* Na3YIBr5 (Fdd2, no. 43): r2SCAN+rVV10 mass density 3.58 g/cm3, energy above the convex hull of competing phases 15 meV per atom, cohesive energy (E_coh) 3.51 eV per atom
* TlCdBr3 (Pnma, no. 62): r2SCAN+rVV10 mass density 6.28 g/cm3, energy above the convex hull of competing phases -16 meV per atom, cohesive energy (E_coh) 2.66 eV per atom
* TlBiMoO6 (Fmm2, no. 42): r2SCAN+U mass density 7.53 g/cm3
* Mo5P4S (Amm2, no. 38): r2SCAN meta-GGA mass density 7.31 g/cm3, cohesive energy (E_coh) 5.10 eV per atom, density of states at the Fermi energy 0.329 per eV per atom
* BaCaSb (I4/mmm, no. 139): r2SCAN+rVV10 mass density 4.45 g/cm3, energy above the convex hull of competing phases -45 meV per atom, cohesive energy (E_coh) 3.57 eV per atom, density of states at the Fermi energy 0.21 per eV per atom
* ordered Na0.5Li0.5BaH3 (Fm-3m, no. 225): r2SCAN meta-GGA mass density 3.71 g/cm3, energy above the convex hull of competing phases 13 meV per atom, cohesive energy (E_coh) 2.62 eV per atom
* AcTe (Fm-3m, no. 225): DFT (PBE) mass density 7.85 g/cm3, energy above the convex hull of competing phases -111 meV per atom, cohesive energy (E_coh) 4.54 eV per atom, density of states at the Fermi energy 0.66 per eV per atom
* Ce(TeO3)2 (P21/c, no. 14): r2SCAN meta-GGA mass density 5.86 g/cm3, energy above the convex hull of competing phases -3 meV per atom, cohesive energy (E_coh) 4.79 eV per atom
* NiAs-type BaO: r2SCAN meta-GGA mass density 6.02 g/cm3, cohesive energy (E_coh) 5.08 eV per atom; vs measured: BaO (Fm-3m): cohesive energy 5.12 eV per atom (atomization enthalpy at 298 K, from measured heats, thermochemical cycle); BaO (rock salt, Fm-3m): density 5.992 g/cm³ (298 K, X-ray density)
* KBaSrPt (P3m1): r2SCAN+rVV10 mass density 3.93 g/cm3, cohesive energy (E_coh) 3.27 eV per atom, density of states at the Fermi energy 0.494 per eV per atom
* D03 PrMg3: r2SCAN meta-GGA mass density 3.47 g/cm3, energy above the convex hull of competing phases -34 meV per atom, density of states at the Fermi energy 0.48 per eV per atom; vs measured: density 3.485 g/cm³ (Fe3Al type, single crystal)
* Li3IrF6 (R3, no. 146): r2SCAN meta-GGA mass density 5.36 g/cm3, energy above the convex hull of competing phases 37 meV per atom, cohesive energy (E_coh) 4.25 eV per atom
* PdTlPb (F-43m): r2SCAN+rVV10 mass density 11.79 g/cm3, cohesive energy (E_coh) 3.47 eV per atom, density of states at the Fermi energy 0.395 per eV per atom
* AlGeSe (P-3m1, no. 164): r2SCAN+D4 mass density 3.85 g/cm3, energy above the convex hull of competing phases 22 meV per atom
* MgIrSn (P4/nmm): r2SCAN meta-GGA mass density 8.90 g/cm3, cohesive energy (E_coh) 4.32 eV per atom, density of states at the Fermi energy 0.486 per eV per atom
* Au: r2SCAN+rVV10 mass density 18.99 g/cm3, cohesive energy (E_coh) 3.81 eV per atom, density of states at the Fermi energy 0.27 per eV per atom; vs measured: density 19.32 g/cm³ (cast), cohesive energy 3.81 eV per atom (fcc)
* Mo2GaC MAX phase: DFT (PBE) mass density 8.46 g/cm3, energy above the convex hull of competing phases 15 meV per atom, cohesive energy (E_coh) 5.91 eV per atom, density of states at the Fermi energy 0.58 per eV per atom; vs measured: density 8.79 g/cm³ (theoretical density from lattice parameters)
* YNi3Ru3P4 (P-6m2): r2SCAN meta-GGA mass density 7.88 g/cm3, energy above the convex hull of competing phases 118 meV per atom, cohesive energy (E_coh) 5.31 eV per atom, density of states at the Fermi energy 0.33 per eV per atom
* tetragonal SrTiO3: rev-vdW-DF2 mass density 5.10 g/cm3; vs measured: SrTiO3 (Pm-3m): density 5110 kg/m³ (298 K)
* TiRe4OsN2 (R-3m), no spin: r2SCAN meta-GGA mass density 17.37 g/cm3, cohesive energy (E_coh) 6.97 eV per atom, density of states at the Fermi energy 0.599 per eV per atom
* delta-AuSn (P63/mmc, no. 194): DFT (PBE) mass density 10.97 g/cm3, energy above the convex hull of competing phases -63 meV per atom, cohesive energy (E_coh) 3.29 eV per atom, density of states at the Fermi energy 0.34 per eV per atom; vs measured: density 11.6 g/cm³ (NiAs type)
* V3AlH (Pm-3m, no. 221): r2SCAN+rVV10 mass density 5.34 g/cm3, cohesive energy (E_coh) 4.43 eV per atom, density of states at the Fermi energy 0.80 per eV per atom
* ZrNiSb (Pnma): r2SCAN meta-GGA mass density 8.45 g/cm3, energy above the convex hull of competing phases 42 meV per atom, cohesive energy (E_coh) 4.98 eV per atom, density of states at the Fermi energy 0.48 per eV per atom
* SrRe2P2 (I4/mmm): r2SCAN meta-GGA mass density 9.08 g/cm3, cohesive energy (E_coh) 5.30 eV per atom, density of states at the Fermi energy 0.666 per eV per atom
* CsMgH3 (R-3m, no. 166): r2SCAN meta-GGA mass density 3.21 g/cm3, energy above the convex hull of competing phases -1 meV per atom, cohesive energy (E_coh) 2.22 eV per atom
* KCoS2 (P-3m1, no. 164): r2SCAN+rVV10 mass density 3.70 g/cm3, energy above the convex hull of competing phases 31 meV per atom, cohesive energy (E_coh) 3.84 eV per atom
* TbCoGa5 (P4/mmm, no. 123): r2SCAN meta-GGA mass density 7.94 g/cm3, energy above the convex hull of competing phases -2 meV per atom, density of states at the Fermi energy 0.26 per eV per atom
* HfCo2SiC (Cmcm): r2SCAN meta-GGA mass density 9.45 g/cm3, cohesive energy (E_coh) 6.12 eV per atom, density of states at the Fermi energy 0.322 per eV per atom
* Ca2ErCu3 (P3m1): r2SCAN meta-GGA mass density 4.78 g/cm3, energy above the convex hull of competing phases 85 meV per atom, density of states at the Fermi energy 0.67 per eV per atom
* CrIr3 (Pm-3m, no. 221), treated as non-magnetic: DFT (PBE) mass density 18.90 g/cm3, cohesive energy (E_coh) 6.71 eV per atom, density of states at the Fermi energy 1.12 per eV per atom
* Sc2O2Se (P-3m1, no. 164): r2SCAN meta-GGA mass density 4.66 g/cm3, energy above the convex hull of competing phases 11 meV per atom, cohesive energy (E_coh) 6.47 eV per atom
* TlScS2 (P-3m1, no. 164): r2SCAN+rVV10 mass density 5.62 g/cm3, energy above the convex hull of competing phases 34 meV per atom, cohesive energy (E_coh) 4.75 eV per atom